Compound; Symmetry; System; Functional; Remark; Result
CH3CH2CHCH2* → CH3CHCHCH2* + H* on Ru(10-11); -; -; harmonic transition-state theory on r2SCAN+rVV10//rev-vdW-DF2; the same calculation in rev-vdW-DF2 missed its lab check on barriers; "base-10 logarithm of the forward reaction rate constant in s⁻¹ at 200 °C 12.5; base-10 logarithm of the forward reaction rate constant in s⁻¹ at 300 °C 12.6; base-10 logarithm of the forward reaction rate constant in s⁻¹ at 400 °C 12.7; log10 kb (s⁻¹ per site, unit coverages) at 300 °C 5.7; reactive sticking coefficient at 300 °C (log10) 0.0"
gas-phase ligand exchange Al(CH3CH(CH3)O)(CH3)2 + Zn(C2H5)2 → Al(CH3CH(CH3)O)(C2H5)(CH3) + Zn(C2H5)(CH3); -; -; r2SCAN-D4//ωB97X-D3(BJ); not checked against measurements; ΔH_rxn at 298 K -0.9 kJ/mol
the reaction AlH3F* → AlH2F* + H* on Al/Ir-terminated IrAl(110); -; -; RPBE//rev-vdW-DF2; the barrier may be too low, as DFT didn't follow the whole path; intrinsic activation energy of the surface step, from the adsorbed reactant 0.19 eV
dissociation of SiHOC(CH3)(CHC(CH3)(O))* into acac* and SiH* on Si-terminated PtSi(011) (b < a < c setting); -; acac: acetylacetonate; rev-vdW-DF2; not checked against measurements; ΔE_rxn (species adsorbed separately) 0.63 eV
MoSi2; I4/mmm; free-standing 1.65 nm diameter [100] nanowire, 51 atoms per repeat, as Mo17Si34; RPBE on rescaled r2SCAN geometries; not checked against measurements; "per-atom excess energy E_exc vs. bulk (0 K) 0.464 eV/atom; energy relative to bulk, normalised to the nominal surface area (T = 0 K) 2.25 J m⁻²"
fluorine adatom layer on the aluminum-terminated Al3Ti(110) surface; -; lateral cell area: 1.4 nm²; rev-vdW-DF2; "not checked against measurements; the surface itself rearranges; lies above a mixture of thinner and denser layers in rev-vdW-DF2"; "average formation energy per adsorbed species at 6.4 per square nanometre, relative to F2 in the gas phase -4.36 eV; average formation energy per adsorbed species at 8.6 per square nanometre, relative to F2 in the gas phase -4.37 eV; average formation energy per adsorbed species at 10.7 per square nanometre, relative to F2 in the gas phase -4.40 eV"
ZnO; -; C_i center, minimum-energy geometry along the jump path; PBEsol; "a rival form or path lies close; not checked against measurements"; "relaxation volume in charge state +2 with the Fermi level at the valence band maximum 23.2 Å3; relaxation volume for q = +2, EF at the CBM 26.4 Å3"
α-Al2O3; R-3c; Sn on Al's site, charge -1; HSE06; -; "Sn–O interatomic distance (3 closest O neighbours) 2.14 Å; Sn–O stretching force constant for the 3 nearest O neighbors 7.4 eV/Å²; tin–oxygen separation for the 4th to 6th closest neighbouring oxygen atoms 2.39 Å; k_stretch(Sn–O) for the 4th–6th nearest O 1.1 eV/Å²"